Relaxed structures from a DFT study of C on O's site next to La on Zr's site in HfZrO4 (Pc); polar orthorhombic phase, Hf and Zr in alternate (001) planes, on the O site with 2 Hf at 2.13 to 2.25 Å and 2 Zr at 2.13 to 2.26 Å

They can include metastable forms, forms that only their symmetry keeps from distorting, and reference structures, such as a clean host or a free molecule. Many lattices were held, and may come from another functional. Learned potentials proposed many of the starting structures, and made any amorphous part.

A supercell with the defect (1 C, 24 Hf, 1 La, 95 O and 23 Zr atoms, charge +1), relaxed in r2SCAN:
144
Lattice="-5.2731 -10.1022 5.0861 -5.25 5.0511 -10.1482 5.2808 -5.0511 -10.1641" pbc="T T T"
La 0.031 -1.143 -17.53
O -1.357 -4.825 -16.493
O -1.555 0.263 -16.296
O -0.8 -2.213 -15.609
Hf -2.424 -6.187 -15.265
Hf 0.214 -3.882 -15.191
Hf -2.533 -1.207 -15.149
O -3.834 -5.248 -13.987
O -1.181 -4.847 -13.952
O -3.877 -0.183 -13.923
O -1.28 0.085 -13.801
O -4.503 -7.921 -13.361
O -1.901 -7.167 -13.437
O -4.585 -2.914 -13.414
O 0.744 -2.883 -13.388
O -2.043 -2.19 -13.26
Zr -5.427 -6.221 -12.755
Zr -2.598 -8.876 -12.742
Zr -0.098 -6.215 -12.687
Zr -2.803 -3.937 -12.658
Zr 2.534 -3.87 -12.663
Zr -0.244 -1.32 -12.608
Zr -2.817 1.167 -12.64
O -1.25 -9.923 -11.467
O -3.996 -5.353 -11.395
O 1.262 -5.248 -11.397
O -1.372 -4.884 -11.395
O 3.896 -4.867 -11.404
O -4.022 -0.212 -11.387
O -1.41 0.17 -11.34
O -6.032 -7.14 -10.963
O -0.77 -7.292 -10.914
O 1.911 -2.862 -10.866
O -3.343 2.221 -10.907
O -3.352 -2.932 -10.819
O -5.95 -2.194 -10.833
O -0.72 -2.227 -10.817
C -3.823 -9.611 -10.73
O -3.343 -8.195 -10.712
Hf -2.242 -11.31 -10.19
Hf 0.247 -8.933 -10.18
Hf -2.418 -6.234 -10.128
Hf 2.863 -6.22 -10.114
Hf -5.088 -3.907 -10.146
Hf 0.209 -3.921 -10.134
Hf -2.476 -1.208 -10.134
Hf -5.079 1.159 -10.147
Hf -5.547 -8.682 -9.848
O -3.796 -10.113 -9.295
O -1.158 -9.915 -8.907
O -3.846 -5.278 -8.879
O 1.414 -5.263 -8.87
O -6.495 -4.886 -8.886
O -1.224 -4.908 -8.911
O 4.003 -4.749 -8.893
O -3.827 -0.284 -8.873
O -6.451 0.162 -8.89
O -1.205 0.189 -8.878
O -7.08 -7.378 -8.535
O 0.681 -7.943 -8.358
O 3.314 -7.263 -8.382
O -4.47 2.051 -8.434
O -1.93 -12.246 -8.341
O -1.934 -7.22 -8.341
O -4.596 -2.935 -8.307
O 0.683 -2.909 -8.342
O -7.193 -2.168 -8.314
O -1.934 -2.186 -8.33
O -4.559 -7.919 -8.196
Zr -2.769 1.172 -7.653
Zr -0.108 -11.284 -7.609
Zr -2.736 -8.899 -7.625
Zr 2.494 -8.915 -7.645
Zr -5.42 -6.179 -7.57
Zr -0.126 -6.242 -7.593
Zr -2.788 -3.876 -7.615
Zr 2.478 -3.86 -7.607
Zr -8.058 -3.845 -7.587
Zr -5.392 -1.182 -7.607
Zr -0.158 -1.196 -7.633
O -4.026 -10.311 -6.505
O -1.388 -9.915 -6.361
O 1.246 -10.291 -6.343
O -9.3 -5.23 -6.286
O -4.028 -5.243 -6.316
O 1.18 -5.227 -6.307
O -6.666 -4.858 -6.328
O -1.417 -4.861 -6.34
O -3.997 -0.145 -6.317
O -1.385 0.21 -6.314
O -3.452 2.385 -5.9
O -0.708 -12.297 -5.786
O -3.324 -7.946 -5.778
O 1.872 -7.9 -5.829
O -5.996 -7.25 -5.801
O -0.732 -7.25 -5.792
O -8.613 -2.823 -5.786
O -3.344 -2.835 -5.805
O 1.87 -2.801 -5.81
O -5.975 -2.168 -5.772
O -0.73 -2.178 -5.805
Hf -2.453 -11.28 -5.111
Hf -5.086 -8.958 -5.129
Hf 0.177 -8.929 -5.095
Hf -7.702 -6.222 -5.055
Hf -2.446 -6.228 -5.077
Hf 0.165 -3.851 -5.075
Hf -5.05 -3.839 -5.081
Hf -2.434 -1.156 -5.078
Hf 0.194 -13.964 -5.025
O -3.87 -10.315 -3.893
O -1.238 -9.894 -3.857
O -3.808 -5.221 -3.815
O -8.947 -5.114 -3.789
O -1.207 -4.859 -3.817
O -6.394 -4.848 -3.829
O -3.813 -0.167 -3.792
O -1.191 0.204 -3.799
O -1.962 -12.235 -3.281
O -4.559 -7.952 -3.32
O -1.948 -7.204 -3.253
O -4.557 -2.866 -3.268
O 0.713 -2.867 -3.264
O -1.92 -2.161 -3.28
O -7.177 -7.187 -3.248
Zr -2.794 -8.921 -2.588
Zr -5.339 -6.235 -2.581
Zr -0.167 -6.248 -2.531
Zr -2.753 -3.859 -2.532
Zr -0.151 -1.177 -2.514
O -4.03 -10.287 -1.297
O -1.39 -9.852 -1.291
O -3.981 -5.261 -1.261
O -1.4 -4.876 -1.262
O -5.923 -7.287 -0.751
O -3.337 -7.933 -0.724
O -3.367 -2.832 -0.728
O -0.733 -2.214 -0.728
Hf -2.494 -11.21 -0.054
Hf -5.064 -8.962 -0.002
Hf -2.441 -6.247 -0.004
O -3.839 -10.304 1.278
O -3.83 -5.248 1.257
O -4.577 -7.934 1.802
